Calculated properties

When B on Ga's site next to Li on Ga's site in wurtzite GaN in P63mc (net spin 1 μB at charge +1 and 0 μB at charge 0, in a metastable form at charge 0) is calculated with r2SCAN (remark: the same atoms are lower as another defect; the spin is unsure; the carrier changes its orbital on the way; such barriers missed their lab check, and real ones can be far lower), the height of the crossing point above the initial-state minimum in the configuration coordinate diagram, electron capture at q = +1 is 0.05 eV, the ΔE$_b$ for e⁻ capture (Marcus), initial charge state +1 is 0.04 eV and the nonradiative hole capture barrier in the Marcus approximation, charge state 0 before capture is 0.00 eV.
When a free-standing (211) film of 5 cation layers cut from antipolar orthorhombic (Pbca) Hf0.5Zr0.5O2 (indexed on a 10.0 × 5.2 × 5.1 Å cell, Hf and Zr in alternate planes, at +1.5% biaxial strain, bare) is calculated with r²SCAN+rVV10 (remark: not checked against measurements), the total energy of the uncleaved crystal at matching strain relative to that of undeformed monoclinic bulk (space group P21/c) is 40.5 meV per cation.
We ran HSE06 on the Ca–vacancy complex (Ca$_{\mathrm{Hf}}$–V$_{\mathrm{O}}$) in monoclinic hafnium oxide in P2$_1$/c (charge -1, spin 1/2, on the O site with 3 Hf at a mean 2.08 Å, about C1 symmetry, nucleus: O with 3 Hf at 2.04 to 2.18 Å, 3.73 Å from the atom with the most spin) and found that its a$_{iso}$(¹⁷O) is -7.75 MHz, its ¹⁷O dipolar hyperfine coupling T (A∥ = a$_{iso}$ + 2T) is -1.40 MHz, its oxygen-17 quadrupole coupling constant (QCC) is 1.17 MHz, its asymmetry parameter of the electric-field-gradient (EFG) tensor is 0.67, its site spin magnetisation (Voronoi-cell integration) is 0.035 electrons and its integrated s spin density inside the atomic PAW sphere is 0.001 electrons.
When aqueous Si-N scission with HF$_2$⁻ as the etching species (SiF$_3$-NHBH$_2$ cluster for SiBN) (3 further explicit waters, etchant at 1 mol/L, associative path) is calculated with ωB97M-V/SMD//B3LYP-D4 (remark: this method missed its lab check), the electronic energy ΔE of the prereaction complex referenced to the free reactants is -31.5 kJ mol⁻¹, the relative electronic energy of the first intermediate (adduct, separated reactants = 0) is -89.4 kJ mol⁻¹, the electronic energy of the second transition state (hydrogen transfer) with respect to the isolated reactants is -27.1 kJ mol⁻¹, the electronic energy of the second reaction intermediate (adduct) measured from the reactants at infinite separation is -38.3 kJ mol⁻¹, the electronic energy of the third transition state relative to the separated reactants (Si-O forms and Si-N breaks) is -34.7 kJ/mol and the electronic energy of the product complex relative to the isolated reactants is -173.3 kJ mol⁻¹.
When the Al–F complex (Al$_{\mathrm{Zr}}$–F$_{\mathrm{O}}$) in monoclinic zirconia (charge +1, spin 1/2, on the O site with 3 Zr at a mean 2.09 Å, about C1 symmetry, nucleus: F with 2 Zr at 2.22 to 2.23 Å and 1 Al at 2.38 Å, part of the defect, 2.64 Å from the atom with the most spin) is calculated with r²SCAN on HSE06 geometries (remark: a lower, rearranged state exists; in a test radical the isotropic part was over 25% off the all-electron value), the a$_{iso}$(¹⁹F) is -2.79 MHz and the anisotropic hf coupling A$_{aniso}$ of ¹⁹F (A∥ = A$_{iso}$ + 2A_aniso) is 9.11 MHz.
When the reaction Cu(dmap)2* → Cu(CH3N(CH3)CH2CH(CH2)O)(dmap)* + H* on Al-terminated θ-CuAl2(001) precovered with 16.4 H per nm² (1.83 nm² cell, dmap: 1-dimethylamino-2-propoxide) is calculated with harmonic transition-state theory on optB88-vdW//rev-vdW-DF2 (remark: the same calculation in rev-vdW-DF2 missed its lab check on clean surfaces' barriers; the barrier may be far too high, as the path may not begin at the reactant's lowest pose; the surface itself rearranges; the layer rearranges into a higher form than its reference, and a lower one may exist; may include a further rebuilding of the surface; may be too fast, as any rise to the separated fragments isn't counted), the log₁₀ of the reaction probability per gas-surface collision at 300 °C, without blocking by the layer is -4.3.
When Al-P bond oxidation in an aqueous medium with H$_2$O$_2$ as the oxidizing agent (AlP represented by an Al(OH)$_2$(H$_2$O)-PH$_2$ cluster) (3 further explicit waters, etchant at 1 mol/L, multistep oxidation) is calculated with DLPNO-CCSD(T)/CBS//B3LYP-D4 plus ωB97M-V/SMD solvation (remark: this method missed its lab check; includes the metal's uptake of water; the metal may hold too few waters), the relative Gibbs energy of the pre-reactive complex (25 °C, separated reactants as zero) is -0.8 kJ mol⁻¹, the Gibbs free energy of the first transition state (H transfer) relative to the separated reactants at 25 °C is 49.3 kJ mol⁻¹, the G(INT1) − G(separated reactants), intact bond, metal with no new group other than water, 25 °C is -15.6 kJ mol⁻¹, the Gibbs free energy of TS2 (Al–O bond formation) relative to the separated reactants at 25 °C is -11.3 kJ mol⁻¹, the second-intermediate free energy referenced to the free reactants (bond not yet broken, entering group other than water bonded to the metal, 25 °C) is -27.0 kJ mol⁻¹ and the Gibbs free energy of TS3 (2 H transfers) relative to the separated reactants at 25 °C is 3.0 kJ mol⁻¹.
When a wurtzite AlN(0001) capacitor with shorted CoAl(110) electrodes (8 cation planes thick, CsCl-type CoAl strained to fit the film, abrupt single-domain model, polarized from bottom to top, with one N vacancy in the outermost layer at the top interface, one per 42 Å², neutral cell) is calculated with spin-polarized r²SCAN+rVV10 on geometries relaxed without spin (remark: not checked against measurements; an energy is sensitive to spin; includes a slide or shear of the stack), the E$_f$(vacancy) (vs. N$_2$ at 0 K, uncorrected) is 3.92 eV.
When an O atom (bonded to 1 In and 2 Ga at 1.82 to 2.12 Å) (the lower in coupling of 2 such) in amorphous In-Ga oxide (In:Ga = 1:2) (defect-free, quenched sample 6) is calculated with LAK on r²SCAN geometries (remark: such values missed their lab check; a learned potential made the glass), the ¹⁷O quadrupolar coupling constant C_Q is 4.73 MHz.
We ran optB88-vdW//rev-vdW-DF2 on the reaction Ni(PF3)4(g) + 1/3 Si3H8(g) → NiSi(s) + 4 PF3(g) + 4/3 H2(g) (remark: this method missed its lab check, putting depositions too far uphill) and found that its reaction free energy at 200 °C with each gas at 1 bar is -2.25 eV, its reaction free energy at 300 °C with each gas at 1 bar is -2.82 eV and its reaction free energy at 400 °C with each gas at 1 bar is -3.38 eV.
We ran PBEsol ΔSCF on r²SCAN geometries on the Ge–N complex (Ge$_{\mathrm{Y}}$–N$_{\mathrm{O}}$) in C-type yttrium oxide (charge 0, on the Y site with 6 O at 2.25 to 2.33 Å, atom: Ge with 1 N at 1.83 Å and 3 O at 1.86 to 1.88 Å, part of the defect) (remark: such values missed their lab check) and found that its Ge 2p core-level binding energy shift relative to substitutional Ge on the Y site in charge state +1 is -0.92 eV.
When a Zn atom (bonded to 5 O; to 4 O without the defect; 2.56 Å from the defect) at interstitial H (charge +1; as a hydroxyl; nearest metals Zn at 2.6 Å, In at 2.6 Å, In at 2.7 Å, In at 2.7 Å and In at 2.8 Å) in In-Ga-Zn oxide (amorphous, 5:1:3 metal atomic ratio) is calculated with HSE06 on r²SCAN geometries (remark: such values missed their lab check; a learned potential made the glass), the nuclear quadrupole coupling constant C_Q of ⁶⁷Zn is 29.4 MHz.
We ran r²SCAN+rVV10//rev-vdW-DF2 on the reaction Ru(C6H6)(tmm)* → Ru(C6H6)* + tmm* on Ru(0001) precovered with 7.5 CO per nm² (1.59 nm² cell, tmm: trimethylenemethane) (remark: the same calculation in rev-vdW-DF2 missed its lab check on clean surfaces' barriers; the path may rise further; only an estimate, as no saddle converged) and found that its E$_{TS}$ − E$_{IS}$, with the adsorbed reactant as initial state is 4.13 eV and its E$_{TS}$ relative to the gas-phase reactant is 1.96 eV.
When the band of the bend of SnH bonded to three Si (2 modes per cell) at the reacting site before the step H* + H* → H2(g) (at neighbouring atoms of two dimers in one row (Si-H and Sn-H)) on H:Si(001)-2×1 (2.4 nm² cell) is calculated with PBEsol (remark: not checked against measurements), the integrated IR absorption intensity per cell, polarised along the surface normal is 0.4 km/mol.
When the reaction B(C2H5)3(g) → B(C2H5)2* + C2H5* (dissociative adsorption; B(C2H5)2 goes to the Al adatom and C2H5 to the Al rest atom) at an adatom and the nearest rest atom (bare Al and bare Al) on clean AlN(0001) (2×2) Al-adatom surface (1.00 nm² cell) is calculated with RPBE//r²SCAN+rVV10 (remark: r2SCAN+rVV10 missed its lab check on barriers), the barrier height ΔE‡ referenced to the adsorbed reactant state is 0.72 eV, the E(TS) − E(separated reactants) is 0.99 eV, the backward energy barrier is 0.49 eV and the maximum cumulative rise in energy from any state to a later one on the reaction profile, net of any dips is 0.99 eV.
We ran HSE06 on N_O+F near the a-SiO$_2$/a-InGaZnO$_4$ interface (model 2) (1.5 Å into the amorphous InGaZnO4 from interface 1) (remark: one site in one model; the defect moves or rebonds away from this site; an unsure charge correction; includes a wider rearrangement of the stack; its depth differs with its charge; not checked against measurements) and found that its binding energy with respect to atomic F (positive = exothermic binding), q = +4 → +4 is 3.50 eV.
We ran HSE06 on the S–Zr complex (S$_{\mathrm{O}}$–Zr$_{\mathrm{Si}}$) in α-quartz silica (charge +1, spin 1/2, about C1 symmetry, nucleus: O with 2 Si at 1.61 to 1.62 Å, 3.24 Å from the atom with the most spin) and found that its integrated p spin density inside the atomic PAW sphere is 0.009 electrons.
We ran r²SCAN+rVV10 on the ligand transfer F* + CCl4 → Cl* + CFCl3, which hands Cl to a top In atom (originally bonded to 6 F) on (01$\bar{1}$2) InF$_3$ surface (1.17 nm² cell) (remark: the saddle may be that of another motion) and found that its zero-point correction to the activation barrier from the adsorbed state is -0.01 eV and its zero-point correction to the apparent activation barrier, measured from the separated reactants is 0.01 eV.
When an In atom (bonded to 5 O; to 6 O without the defect; 2.43 Å from the defect) at an O vacancy (charge 0; the missing O was bonded to 2 In, 1 Ga and 1 Zn; nearest metals In at 2.3 Å, In at 2.4 Å, Zn at 2.5 Å, Ga at 3.0 Å and Zn at 3.2 Å) in amorphous In-Ga-Zn oxide (In:Ga:Zn = 2:1:3) is calculated with r2SCAN (remark: not checked against measurements; a learned potential made the glass; with the core hole its sign may differ), the initial-state indium 1s core-electron binding energy minus its mean value in the film without defects is 0.17 eV and the In 1s binding energy shift in the initial-state approximation, relative to the same atom without the defect is 0.40 eV.
When diffusion of interstitial Ag in tantalum nitride (Ta$_4$N$_3$) in I4/mmm (vacancy-ordered rock-salt structure) is calculated with HSE06 on r²SCAN geometries (remark: not checked against measurements; a hybrid on so coarse a k-mesh is unreliable in a metal), the activation energy for migration within the (001) plane is 4.28 eV.
We ran r²SCAN+rVV10 on a heterobilayer of SnSSe atop SnS$_2$ obtained from AbC CaB stacking by shifting the upper layer 5/12 of the cell's long diagonal, Se-Sn-S from the bottom (sites lettered from the bottom, anions in capitals, strained to a common lattice, AbC AbC is at 1/3) (remark: not checked against measurements) and found that its energy difference ΔE from the AbC AbC configuration is 9.92 meV per unit cell, its interlayer spacing d (between the facing atomic planes) is 3.200 Å and its electrostatic potential step Δφ across the slab (vacuum above minus below) is -251.4 mV.
We ran PBEsol on HSE06 geometries on the O–S complex (O$_{\mathrm{As}}$–S$_{\mathrm{As}}$) in cubic gallium arsenide (charge +1, spin 1/2, about Cs symmetry, nucleus: As with 4 Ga at 2.44 to 2.48 Å, 2.48 Å from the atom with the most spin, mean of 2 alike) (remark: this charge is never the stable one) and found that its eQV_zz/h at the ⁷⁵As nucleus is 32.1 MHz and its site spin magnetisation (Voronoi-cell integration) is 0.078 electrons.
We ran LC-ωPBE-D3(BJ)/SMD//B3LYP-D4 on the conversion of HBr and AlCl₂(PH₂)(H₂O) to PH₃ and AlBrCl₂(H₂O) in an aqueous medium (1 M undissociated species in pure water, implicit solvent only) (remark: checked against only a few measurements) and found that its Gibbs free energy of reaction at 25 °C is -110.1 kJ mol⁻¹.
We ran optB88-vdW on rev-vdW-DF2 geometries on an ordered monolayer of the amine C4H11N (R-NH2 → RNH2*, R = butyl) on bare CoSi2(111), ending in a Si-Co-Si trilayer (remark: not checked against measurements; a small difference, which magnifies errors; at one density or more, not every molecule is bonded to the surface) and found that its energy change per molecule added on taking the packing density from 3.28 to 4.10 per nm² (negative if energy is released) is -0.7 eV and its energy change per molecule added on taking the packing density from 4.10 to 5.47 per nm² (negative if energy is released) is -0.3 eV.